r2SCAN+rVV10 run on MoHg24Mg7NSe31 (No. 160) finished: density = 7.03 g/cm³, energy above competing phases = 96 meV/atom, cohesive energy = 2.40 eV/atom, states at Fermi level = 0.05 per eV per atom
r2SCAN meta-GGA run on Al2Pt5Ge (No. 55) finished: density = 15.40 g/cm³, energy above competing phases = 95 meV/atom, cohesive energy = 5.63 eV/atom, states at Fermi level = 0.40 per eV per atom
r2SCAN meta-GGA run on Ba2Y2C5N10 (No. 12) finished: density = 3.71 g/cm³, energy above competing phases = 33 meV/atom, cohesive energy = 6.07 eV/atom
r2SCAN meta-GGA run on IrRu7B16 (No. 44) finished: density = 8.23 g/cm³, energy above competing phases = 8 meV/atom, cohesive energy = 6.55 eV/atom, states at Fermi level = 0.23 per eV per atom
r2SCAN meta-GGA run on DyPaO4 (P42/mmc) finished: density = 9.88 g/cm³, energy above competing phases = -167 meV/atom
r2SCAN meta-GGA run on Pt3NiW2 (No. 47) finished: density = 19.33 g/cm³, energy above competing phases = 21 meV/atom, cohesive energy = 6.53 eV/atom, states at Fermi level = 0.55 per eV per atom
r2SCAN meta-GGA run on Ba2AgO3 (Cmcm) finished: density = 6.53 g/cm³, energy above competing phases = -46 meV/atom, cohesive energy = 4.62 eV/atom
r2SCAN meta-GGA run on orthorhombic perovskite ScLaO3 finished: density = 5.78 g/cm³, energy above competing phases = -63 meV/atom, cohesive energy = 7.13 eV/atom; vs lab value: density 5.786 g/cm³ (perovskite, from unit-cell volume)
r2SCAN+rVV10 run on defect chalcopyrite Al2CdSe4 finished: density = 4.48 g/cm³, energy above competing phases = -21 meV/atom, cohesive energy = 3.76 eV/atom; vs lab value: density 4.54 g/cm³ (tetragonal, chalcopyrite type, calculated from X-ray cell)
r2SCAN meta-GGA run on Mg32TeSe25S6 (No. 156) finished: density = 3.09 g/cm³, energy above competing phases = 9 meV/atom, cohesive energy = 3.64 eV/atom
r2SCAN meta-GGA run on Zr5ScO6 (No. 174) finished: density = 6.50 g/cm³, cohesive energy = 7.06 eV/atom, states at Fermi level = 0.312 per eV per atom
r2SCAN meta-GGA run on Sc8CaSiS10 (No. 2) finished: density = 3.07 g/cm³, energy above competing phases = 41 meV/atom, cohesive energy = 5.50 eV/atom, states at Fermi level = 0.26 per eV per atom
r2SCAN meta-GGA run on Be2CuP2N5 (No. 20) finished: density = 4.18 g/cm³, energy above competing phases = 158 meV/atom, cohesive energy = 4.93 eV/atom
r2SCAN meta-GGA run on SnFe2 (No. 166) finished: density = 8.22 g/cm³, energy above competing phases = 71 meV/atom, cohesive energy = 4.13 eV/atom, states at Fermi level = 0.36 per eV per atom
r2SCAN meta-GGA run on Ga6Co8Ni8CuLiO32 (No. 115) finished: density = 6.05 g/cm³, energy above competing phases = 18 meV/atom, cohesive energy = 4.86 eV/atom, states at Fermi level = 0.39 per eV per atom
r2SCAN meta-GGA run on AlNiCuBr6 (No. 146) finished: density = 4.51 g/cm³, energy above competing phases = 50 meV/atom, cohesive energy = 3.08 eV/atom